At the r2SCAN with HSE06 band edges level, the Sc5Si3–Si(110) interface, with Li segregation (remark: this method failed its lab check) shows an n-type Schottky barrier of 0.59 eV and a p-type Schottky barrier of 0.53 eV.
According to r2SCAN+rVV10 with HSE06 band edges, a Pt(001)/ZnF2(110) stack has an n-type Schottky barrier of 2.15 eV.
According to r2SCAN with HSE06 band edges, the IrSn2–CdS(10-10) interface (remark: this method failed its lab check) has an n-type Schottky barrier of 0.13 eV and a p-type Schottky barrier of 2.03 eV.
According to r2SCAN with HSE06 band edges, the La3In–Ga2AsSb(110) interface (remark: this method failed its lab check) has an n-type Schottky barrier of -0.10 eV and a p-type Schottky barrier of 0.51 eV.